1. Ca2Pt6P (C2/m): r2SCAN interband contribution to ε_2 at 0.5 eV 40, interband contribution to ε_2 at 0.75 eV 43, interband contribution to ε_2 at 1 eV 35, interband contribution to ε_2 at 1.25 eV 40, interband contribution to ε_2 at 1.5 eV 35, interband contribution to ε_2 at 2 eV 18
2. Zr7Mg (Fm-3m): r2SCAN (remark: metallic, and in good metals electrons carry most of the heat) B/G 2.66, speed of sound (longitudinal) 4.59 km s⁻¹, shear sound velocity 2.29 km s⁻¹, v_m 2.57 km s⁻¹, Debye temperature (Θ_D) 269 K, minimum lattice thermal conductivity κ_min 0.63 W m⁻¹ K⁻¹
3. Co (Fm-3m): r2SCAN (remark: metallic, and in good metals electrons carry most of the heat) κ_e at room temperature (Wiedemann–Franz, PBEsol) 350 W m⁻¹ K⁻¹, B/G 1.97, speed of sound (longitudinal) 6.28 km s⁻¹, shear sound velocity 3.45 km s⁻¹, v_m 3.85 km s⁻¹, Debye temperature (Θ_D) 518 K, minimum lattice thermal conductivity κ_min 1.5 W m⁻¹ K⁻¹; vs experiment: Debye temperature 410 K (cubic); Co (P63/mmc): longitudinal speed of sound 5.88 km/s (293 K), transverse speed of sound 3000 m/s
4. Ba2YbB2O6Cl (P2_1/m): r2SCAN magnitude of the Yb spin magnetic moment with spin-orbit coupling 0.86 μ_B, net spin magnetic moment including spin–orbit interaction 0.92 μB per formula unit
5. RuCo3La4O12 (P-1): r2SCAN+U shifted to the HSE06 gap theoretical absorption edge offset above E_g 0.09 eV, photon energy at which the direct absorption coefficient reaches 10 μm⁻¹ 2.01 eV, α_dir(589 nm) 13 per μm, limiting efficiency of a 0.5-micrometre-thick solar cell based on the direct absorption spectrum 25.4 %
6. Al2RuTa3C (Fd-3m): r2SCAN interband contribution to ε_2 at 0.5 eV 99, interband contribution to ε_2 at 0.75 eV 61, interband contribution to ε_2 at 1 eV 26, interband contribution to ε_2 at 1.25 eV 28, interband contribution to ε_2 at 1.5 eV 21, interband contribution to ε_2 at 2 eV 23
7. NiZnCaF6 (P4_2nm): r2SCAN+U second-order elastic constant C11 117 GPa, second-order elastic constant C12 93.9 GPa, second-order elastic constant C13 77.0 GPa, second-order elastic constant C33 179 GPa, second-order elastic constant C44 28.0 GPa, second-order elastic constant C66 83.1 GPa
8. MoYCa2O6 (P2_1/c): r2SCAN+U shifted to the HSE06 gap RI (long-wavelength limit) 2.16, high-frequency dielectric constant ε_∞ 4.66, 589 nm refractive index 2.12, long-wavelength refractive-index anisotropy 0.077, optical anisotropy Δn (589 nm) 0.115, photon energy at which the direct absorption coefficient reaches 1 μm⁻¹ 1.85 eV
9. ZnAu3Ag7 (P3m1): r2SCAN atomic volume 18 Å³ per atom
10. Al2BiSbO8 (Cmmm): r2SCAN density-of-states mass of conduction electrons 0.26 m_e, effective DOS N_c (T = 300 K) 3.4e+18 cm⁻³, CB1–CB2 separation 3.65 eV, hole effective mass 1.5 m_e, m_h* (DOS) 1.4 m_e, valence band effective density of states N_v at room temperature 4.3e+19 cm⁻³
11. HgNa3F7 (Cm): r2SCAN NN Hg–F separation 2.11 Å, NN Na–F separation 2.17 Å
12. In5Sb (Cmmm): r2SCAN In 5s PDOS per atom integrated over occupied states 1.3, occupied In 5s band center relative to the Fermi level -4.84 eV, In 5p PDOS per atom integrated over occupied states 1.7, occupied In 5p band center relative to the Fermi level -3.31 eV, Sb 5s PDOS per atom integrated over occupied states 1.7, occupied Sb 5s band center relative to the Fermi level -9.02 eV
13. C15H12AgF3N4O3S (P-1): r2SCAN+rVV10 enthalpy of formation -0.3 eV/atom
14. Li4PbMnO6 (C2): r2SCAN+U enthalpy of formation -1.9 eV/atom
15. RhNi2Ti (P4/mmm): r2SCAN intraband plasma frequency 3.73 eV, Fermi-surface rms average of v_F 3.84 ×10⁵ m/s, interconnect figure of merit ρλ 15.3 ×10⁻¹⁶ Ω m², smallest principal plasma frequency 3.57 eV, largest principal plasma frequency 4.05 eV, ρλ product along the best axis 12.9 ×10⁻¹⁶ Ω m²
16. Ni9ZrSc2 (R-3m): r2SCAN bulk modulus K 177 GPa